DFT results

Formula, Case, Method, Remark, Molecular adsorption energy (negative if bound) [eV]
amorphous Si3N4 with 4.3 NH2 and 4.3 NH per nm², "bis(2,4-dimethylpentadienyl)ruthenium adsorbed, 1.16 nm² cell", r2SCAN+rVV10, not checked against measurements; one patch of a glass that a learned potential made; the slab has a lower form, -0.90
clean Ru(0001), "(1-ethyl-1,4-cyclohexadiene)(ethylbenzene)ruthenium adsorbed on a full inhibitor layer of bis(dimethylamino)dimethylsilane (bound by SiMe2(NMe2)2 → SiC6H17N2* + ½ H2; 1.9 per nm²), 1.57 nm² cell", optB88-vdW//r2SCAN+rVV10, not checked against measurements, -0.98
a-SiO₂ slab with 4.1 surface OH per nm², "MoO2Cl2 adsorbed on a full inhibitor layer of pyridine (bound by pyridine → pyridine*; 2.1 per nm²), 1.45 nm² cell", optB88-vdW//r2SCAN+rVV10, not checked against measurements; one patch of a glass that a learned potential made; the slab has a lower form, -1.17
clean Cu(111), "tricarbonyl(2,3-dimethylbutadiene)ruthenium adsorbed on a full inhibitor layer of ethanol (bound by EtOH → C2H5O* + ½ H2; 4.7 per nm²), less one molecule per cell,, 1.48 nm² cell", r2SCAN+rVV10, not checked against measurements, -0.73
amorphous Al2O3 with 7.2 OH per nm², "HfCl4 adsorbed on a full inhibitor layer of ethanol (bound by EtOH + OH* → C2H5O* + H2O; 5.4 per nm²), 1.11 nm² cell", optB88-vdW//r2SCAN+rVV10, not checked against measurements; one patch of a glass that a learned potential made; the slab has a lower form, -0.97
pristine TiN(100), "tricarbonyl(cycloheptatriene)molybdenum adsorbed on a full inhibitor layer of butanal (bound by butanal → C4H7O* + ½ H2; 5.6 per nm²), less one molecule per cell,, 1.78 nm² cell", r2SCAN+rVV10, not checked against measurements, -0.67
"Ge(100)-p(2×2) (bare surface, buckled dimers)", "Ge2H6 adsorbed, 1.28 nm² cell", rev-vdW-DF2//r2SCAN+rVV10, this method missed its lab check on desorption, -0.50
clean W(110), "tetrakis(ethylmethylamido)hafnium adsorbed on a full inhibitor layer of bis(dimethylamino)dimethylsilane (bound by SiMe2(NMe2)2 → SiC4H12N* + C2H6N*; 1.3 per nm²), 1.48 nm² cell", rev-vdW-DF2//r2SCAN+rVV10, not checked against measurements, -0.73
a-HfO₂ slab with 6.7 surface OH per nm², "(cyclopentadienyl)tris(dimethylamido)hafnium adsorbed on a full inhibitor layer of isopropanol (bound by iPrOH + OH* → C3H7O* + H2O; 5.0 per nm²), less one molecule per cell,, 1.19 nm² cell", r2SCAN+rVV10, not checked against measurements; one patch of a glass that a learned potential made, -0.69
bare Mo(110), "MoCl5 adsorbed on a full inhibitor layer of imidazole (bound by imidazole → C3H3N2* + ½ H2; 5.9 per nm²), less one molecule per cell,, 1.54 nm² cell", optB88-vdW//r2SCAN+rVV10, "not checked against measurements; the adsorbed precursor is ionized, so this holds only at about one per cell", -3.79
clean Pt(111), "tetrakis(dimethylamido)hafnium adsorbed on a full inhibitor layer of trimethoxy(propyl)silane (bound by Si(nPr)(OMe)3 → SiC6H15O3* + ½ H2; 1.8 per nm²), 1.67 nm² cell", r2SCAN+rVV10, not checked against measurements, -0.96
a-TiO₂ slab with 4.1 surface OH per nm², "MoCl5 adsorbed on a full inhibitor layer of butanethiol (bound by BuSH + OH* → C4H9S* + H2O; 2.7 per nm²), 1.46 nm² cell", rev-vdW-DF2//r2SCAN+rVV10, not checked against measurements; one patch of a glass that a learned potential made, -1.45